Calculations on the reaction O-H* + Si2H6 → O-SiH3* + SiH4 on amorphous HfO₂ with 6.7 OH per 100 Å² of surface (1.19 nm² supercell, gas pressure 10 Pa) with transition-state theory on r2SCAN+rVV10 (remark: this method missed its lab check on sticking probabilities; one patch of a glass that a learned potential made; with estimated vibrations) yield a base-10 logarithm of the per-site net rate in s⁻¹ at 150 °C, assuming no competing reactions of -4.7, a base-10 logarithm of the per-site net rate in s⁻¹ at 250 °C, assuming no competing reactions of -3.9, a base-10 logarithm of the per-site net rate in s⁻¹ at 350 °C, assuming no competing reactions of -3.3 and a base-10 logarithm of the per-site net rate in s⁻¹ at 450 °C, assuming no competing reactions of -2.9.
Calculations on the reaction Mo(cht)(CO)3 → Mo(cht)(CO)2* + CO* (and then CO leaves to the gas; Mo(cht)(CO)3 = tricarbonyl(cycloheptatriene)molybdenum) at a full inhibitor layer of bis(dimethylamino)dimethylsilane (bound by SiMe2(NMe2)2 → SiC4H12N* + C2H6N*; 1.1 per nm²), less one molecule per cell, on clean (100)-oriented TiN surface (1.78 nm² supercell, gas pressure 10 Pa) with transition-state theory on r2SCAN+rVV10 (remark: not checked against measurements; a spectator ligand has slipped on or left its metal; with estimated vibrations) yield a base-10 logarithm of the per-site net rate in s⁻¹ at 150 °C, assuming no competing reactions of 4.0, a base-10 logarithm of the per-site net rate in s⁻¹ at 250 °C, assuming no competing reactions of 4.1 and a base-10 logarithm of the per-site net rate in s⁻¹ at 350 °C, assuming no competing reactions of 4.1.
With transition-state theory on r2SCAN+rVV10, we obtain for the reaction C10H23OSi* + H* → C10H24OSi at a full inhibitor layer of (dimethylamino)dimethyl(octyl)silane (bound by SiMe2(nOct)(NMe2) + H* → SiC10H23* + C2H7N; 2.8 per nm²) on amorphous SiO₂ with 4.1 OH per 100 Å² of surface (lateral cell area: 1.45 nm²) (remark: this method missed its lab check on layers' densities and losses; a higher saddle may lie on the way; an unconfirmed saddle; one patch of a glass that a learned potential made; the loss may only thin the layer; the slab has a lower form; with estimated vibrations) a base-10 logarithm of the per-site net rate in s⁻¹ at 150 °C, assuming no competing reactions of -13.8, a base-10 logarithm of the per-site net rate in s⁻¹ at 250 °C, assuming no competing reactions of -7.2, a base-10 logarithm of the per-site net rate in s⁻¹ at 350 °C, assuming no competing reactions of -2.8 and a base-10 logarithm of the per-site net rate in s⁻¹ at 450 °C, assuming no competing reactions of 0.2.
With transition-state theory on r2SCAN+rVV10, we obtain for the reaction Ru(EtCp)2 → C14H17Ru* + H* (by C-H scission; Ru(EtCp)2 = bis(ethylcyclopentadienyl)ruthenium) at a full inhibitor layer of p-toluidine (bound by toluidine → C7H8N* + ½ H2; 4.0 per nm²), less one molecule per cell, on bare Cu(111) (1.48 nm² cell, gas at 10 Pa) (remark: not checked against measurements; an unconfirmed saddle; assumes that the H is carried off; the inhibitors move aside, over an unknown barrier; with estimated vibrations) a base-10 logarithm of the per-site net rate in s⁻¹ at 150 °C, assuming no competing reactions of -4.1, a base-10 logarithm of the per-site net rate in s⁻¹ at 250 °C, assuming no competing reactions of -3.4 and a base-10 logarithm of the per-site net rate in s⁻¹ at 350 °C, assuming no competing reactions of -2.9.